DFT results

Task: estimate the PBEsol+DMFT result for a (100)-oriented V₇Rh surface (No. 139) (6.3 Å thick film).
Answer: largest lasting moment of a d shell in the paramagnet 0.558 μB, largest instantaneous moment of a d shell 2.085 μB and mass enhancement of the quasiparticles 1.450

Task: estimate the PBEsol+DMFT result for Li6CuB4O10 (P1).
Answer: largest lasting moment of a d shell in the paramagnet 0.844 μB and largest instantaneous moment of a d shell 0.932 μB

Q: What does PBEsol+DMFT give for Mn₂FeInN (No. 123)?
A: The largest lasting moment of a d shell in the paramagnet is 3.077 μB and the largest instantaneous moment of a d shell is 3.351 μB.

Q: What does PBEsol+DMFT give for Sr2Ir3Rh (R-3m)?
A: The largest lasting moment of a d shell in the paramagnet is 0.097 μB, the largest instantaneous moment of a d shell is 1.157 μB and the mass enhancement of the quasiparticles is 1.043.